Computed values

Formula & Symmetry & System & Method & Result \\
\hline
ScHBrCl & Cmc2$_1$ & - & HSE06 with spin-orbit coupling & HSE06 spin splitting at the conduction band minimum 7 meV; HSE06+SOC band gap 3.80 eV; valence-band-edge spin splitting calculated with HSE06 0.000 meV; Rashba parameter at the valence band maximum (HSE06) 0.00 eV Å; difference between the minimum direct gap and the fundamental gap (HSE06+SOC) 0.10 eV; valley splitting at the valence band maximum (HSE06) 0.000 meV \\
Ti2Ir2SnAs & P-4m2 & element: Sn & a learned potential, harmonic, on a structure that the potential relaxed and DFT didn't & minimum optical mode frequency at Γ from a machine-learning force field (MLFF, imaginary modes negative) 103 cm^-1; ω$_{max}$(Γ) (MLIP, no LO-TO splitting) 285 cm^-1; lowest cell-doubling zone-boundary phonon frequency (MLIP, imaginary modes shown as negative) 62 cm^-1; frequency of the most unstable phonon mode with a machine-learned interatomic potential (negative, or 0 if all modes are stable) 0 cm^-1; highest phonon wavenumber calculated with a machine-learning force field 290 cm^-1; first moment of the normalised phonon DOS from a machine-learned potential 174 cm^-1 \\
Sc$_2$RuSi & Fm$\bar{3}$m & - & phonons alone in r²SCAN, at 300 K & electron MFP at 300 K from r²SCAN 5.0 nm \\
VSi2 & Fddd & - & r²SCAN & magnetic moment per atom 0.0 μB per atom \\
Ba$_2$TiSnO$_6$ & P4mm & - & r²SCAN & calculated E$_P$ at the smallest direct gap 0.00 eV \\
Dy$_2$Tl$_5$In & P4/mmm & - & PBEsol, quasi-harmonic to first order & α$_L$ (directional mean, 300 K, PBEsol) 20.0 ppm/K; thermodynamic Gruneisen parameter γ$_{th}$ from PBEsol at T = 300 K 2.10; PBEsol temperature derivative of pressure at constant volume at 300 K 3.46 MPa/K \\
AgTeSe & P$\bar{3}$m1 & - & r²SCAN+rVV10 & magnetic moment per atom 0.0 μB per atom \\
Ge$_2$TeBr$_2$ & R$\bar{3}$m & - & r²SCAN+rVV10 & calculated E$_g$^dir 1.66 eV; calculated fundamental gap including spin–orbit effects 1.45 eV \\